Within r²SCAN, an O vacancy near the interface of SiO2 on the polar faces of 4H-SiC (4.0 Å into the amorphous SiO2 from interface 1, the Si face, (0001), of 4H-SiC against SiO2, at a site bonded to 2 Si) (remark: one site in one model; shallow levels aren't counted) is found to have a stable charge state across the 4H-SiC band gap of 0.00 e.

interstitial O in non-crystalline Ga2O3 (charge -1, with O bonded to Ga at 1.83 Å, Ga at 1.86 Å, Ga at 2.13 Å) was studied in r²SCAN (remark: a learned potential made the glass), where its net Bader charge of that oxygen atom equals -1.31 e.

A Ga atom (bonded to 4 O at 1.78 to 1.94 Å) in amorphous InGaZnO4 quenched at 270 K/ps (defect-free, quenched sample 3) was studied in r2SCAN with semicore states (remark: such values missed their lab check; a learned potential made the glass), where its ⁷¹Ga quadrupole coupling C_Q (eQV_zz/h) equals -27.7 MHz.

Within r2SCAN+SOC + Boltzmann transport with a constant mean free path, BaCu2Sb2 (P4/nmm) (r2SCAN structure) (remark: the same calculation in r2SCAN missed its lab check; so anisotropic that a polycrystal's value can lie far from the mean) is found to have a n_H(295 K) from the magnitude of the mean Hall coefficient of 1.08 ×10²² cm⁻³ and a μ_H(295 K) per nm of mean free path of 2.77 cm² V⁻¹ s⁻¹.

the insertion reaction YCl3 + SiH2 → Y(SiH2Cl)Cl2 in the gas phase was studied in r2SCAN-D4//ωB97X-D3(BJ) (remark: the same calculation in ωB97M-V missed its lab check on transition metals' reaction enthalpies; the bond is only partly broken in the product), where its enthalpy of reaction at 298 K equals -177.3 kJ/mol.

A Ga atom (bonded to 4 O; 3.88 Å from the defect) at an O vacancy holding two H (charge +2; as one H on metal and a hydroxyl; the missing O was bonded to 4 Zn; nearest metals Zn at 2.0 Å, Zn at 2.3 Å, Zn at 2.3 Å, Zn at 2.3 Å and Zn at 3.5 Å) in a-InGaZnO (In:Ga:Zn = 1:1:4) was studied in LAK on r2SCAN geometries (remark: such values missed their lab check; a learned potential made the glass), where its ⁷¹Ga quadrupole coupling C_Q (eQV_zz/h) equals -20.6 MHz.

Within HSE06, a N_i center in wurtzite GaN (charge +2, spin 1/2, about C1 symmetry, nucleus: N with 1 N at 1.18 Å and 2 Ga at 2.12 to 2.17 Å, part of the defect and with the most spin) is found to have a site-projected net spin of p character (PAW sphere) of 0.383 electrons.

Within harmonic transition-state theory on RPBE//rev-vdW-DF2, the dissociation of adsorbed Ta(HI)(NH)I2 to adsorbed Ta(NH)I2 and HI on N-terminated ε-TaN(10-11) (remark: only an estimate, as no saddle converged) is found to have a log10 of the forward rate constant in s⁻¹ at 200 °C of 13.0, a log10 of the forward rate constant in s⁻¹ at 300 °C of 13.1, a log10 of the forward rate constant in s⁻¹ at 400 °C of 13.1 and a log10 of the reverse rate coefficient in s⁻¹ per surface site at 300 °C, for unit coverages of the reacting species of 3.1.

the reaction Ir(cyclo[CH2CHCHCHCHCH])* → Ir* + cyclo[CH2CHCHCHCHCH]* on Ir(211) was studied in harmonic transition-state theory on optB88-vdW//rev-vdW-DF2 (remark: the same calculation in rev-vdW-DF2 missed its lab check on barriers; a lower path, on which other bonds change too, may exist), where its log10 of the forward rate constant in s⁻¹ at 200 °C equals 3.4, its log10 of the forward rate constant in s⁻¹ at 300 °C equals 5.1, its log10 of the forward rate constant in s⁻¹ at 400 °C equals 6.3 and its log10 of the reverse rate coefficient in s⁻¹ per surface site at 300 °C, for unit coverages of the reacting species equals 5.5.

Within ωB97M-V//ωB97X-D3(BJ), the reaction SrI(g) + e⁻ → Sr⁺(g) + I⁻(g) + e⁻ (remark: not checked against measurements; the neutral has a lower form) is found to have a thermochemical onset at 0 K of 5.54 eV.

Within r2SCAN+rVV10//rev-vdW-DF2, Rh(CH2CHCH2)2(CH2CHCH)(ads) → Rh(CH2CHCH2)2(ads) + CH2CHCH(ads) on mixed-terminated (Al/Rh) RhAl(110) (remark: the same calculation in rev-vdW-DF2 missed its lab check) is found to have an intrinsic activation energy of the surface step, from the adsorbed reactant of 0.36 eV.

Ta lattice sites left vacant at random in TaSi2 (P6222) (5.8 per 100 lattice sites, or 17% of the Ta sites) was studied in LDA on PBEsol geometries, where its g(E_F), electronic density of states per atom at the Fermi level equals 0.30 states/(eV atom).